Computed values

Crystal & Symmetry & Method & Result \\
\hline
Ca5Al2Si3O14 & C2/c & r2SCAN shifted to the HSE06 gap & long-wavelength index of refraction 1.77; ion-clamped dielectric constant 3.13; RI at 589 nm 1.79; static electronic birefringence 0.016; refractive-index anisotropy at 589 nm 0.016; Abbe no. 67 \\
FeGa2Se2S2 & C2 & r2SCAN shifted to the HSE06 gap & long-wavelength index of refraction 2.32; ion-clamped dielectric constant 5.37; RI at 589 nm 2.41; static electronic birefringence 0.038; refractive-index anisotropy at 589 nm 0.041; Abbe no. 17 \\
magnesium iron boride (MgFeB14) & Imma & r2SCAN shifted to the HSE06 gap & long-wavelength index of refraction 3.30; ion-clamped dielectric constant 10.9; RI at 589 nm 3.93; static electronic birefringence 0.182; refractive-index anisotropy at 589 nm 0.495; direct optical absorption onset E_onset at 1 μm⁻¹ 1.81 eV \\
C8H14NO7V & P-1 & r2SCAN+rVV10 shifted to the HSE06 gap & long-wavelength index of refraction 1.72; ion-clamped dielectric constant 2.94; RI at 589 nm 1.76; static electronic birefringence 0.209; refractive-index anisotropy at 589 nm 0.271; Abbe no. 17 \\
Li4Fe3TeO12 & P2 & r2SCAN+U shifted to the HSE06 gap & long-wavelength index of refraction 2.72; ion-clamped dielectric constant 7.38; RI at 589 nm 3.20; static electronic birefringence 0.369; refractive-index anisotropy at 589 nm 0.552; direct optical absorption onset E_onset at 1 μm⁻¹ 1.64 eV \\
cadmium zinc titanium oxide (CdZnTiO4) & Cmcm & r2SCAN shifted to the HSE06 gap & long-wavelength index of refraction 1.99; ion-clamped dielectric constant 3.95; RI at 589 nm 2.03; static electronic birefringence 0.086; refractive-index anisotropy at 589 nm 0.090; Abbe no. 32 \\
orthorhombic zirconium tungsten phosphate & - & r2SCAN shifted to the HSE06 gap & long-wavelength index of refraction 1.74; ion-clamped dielectric constant 3.01; RI at 589 nm 1.76; static electronic birefringence 0.005; refractive-index anisotropy at 589 nm 0.006; Abbe no. 37 \\
K4ThSe4 & C2/m & r2SCAN+rVV10 shifted to the HSE06 gap & long-wavelength index of refraction 2.00; ion-clamped dielectric constant 4.01; RI at 589 nm 2.12; static electronic birefringence 0.095; refractive-index anisotropy at 589 nm 0.123; direct optical absorption onset E_onset at 1 μm⁻¹ 2.87 eV \\
Y2PdO4 & Pbca & r2SCAN shifted to the HSE06 gap & long-wavelength index of refraction 2.31; ion-clamped dielectric constant 5.35; RI at 589 nm 2.55; static electronic birefringence 0.447; refractive-index anisotropy at 589 nm 0.732; direct optical absorption onset E_onset at 1 μm⁻¹ 2.64 eV \\
CdInO(AsO4) & C2/c & r2SCAN shifted to the HSE06 gap & long-wavelength index of refraction 1.86; ion-clamped dielectric constant 3.47; RI at 589 nm 1.90; static electronic birefringence 0.071; refractive-index anisotropy at 589 nm 0.071; Abbe no. 32 \\
RbLiAg2Cl4 & I222 & r2SCAN+rVV10 shifted to the HSE06 gap & long-wavelength index of refraction 1.81; ion-clamped dielectric constant 3.27; RI at 589 nm 1.85; static electronic birefringence 0.080; refractive-index anisotropy at 589 nm 0.086; Abbe no. 28 \\
cesium gadolinium selenide (CsGdSe4) & P4/nbm & r2SCAN+rVV10 shifted to the HSE06 gap & long-wavelength index of refraction 2.58; ion-clamped dielectric constant 6.63; RI at 589 nm 2.89; static electronic birefringence 0.486; refractive-index anisotropy at 589 nm 0.718; direct optical absorption onset E_onset at 1 μm⁻¹ 2.26 eV \\
LiEuSiO4 & P21/c & r2SCAN shifted to the HSE06 gap & long-wavelength index of refraction 1.72; ion-clamped dielectric constant 2.96; RI at 589 nm 1.75; static electronic birefringence 0.055; refractive-index anisotropy at 589 nm 0.066; Abbe no. 28 \\
Rb2KH3 & Immm & r2SCAN+rVV10 shifted to the HSE06 gap & long-wavelength index of refraction 1.61; ion-clamped dielectric constant 2.58; RI at 589 nm 1.66; static electronic birefringence 0.001; refractive-index anisotropy at 589 nm 0.001; Abbe no. 17 \\
sodium palladium chromium sulfide (Na3PdCr2S6) & C2/m & r2SCAN shifted to the HSE06 gap & long-wavelength index of refraction 2.92; ion-clamped dielectric constant 8.51; RI at 589 nm 3.86; static electronic birefringence 0.514; refractive-index anisotropy at 589 nm 1.647; direct optical absorption onset E_onset at 1 μm⁻¹ 1.11 eV \\
silver monofluorophosphate & C2/c & r2SCAN shifted to the HSE06 gap & long-wavelength index of refraction 1.79; ion-clamped dielectric constant 3.20; RI at 589 nm 1.82; static electronic birefringence 0.028; refractive-index anisotropy at 589 nm 0.031; direct optical absorption onset E_onset at 1 μm⁻¹ 3.48 eV \\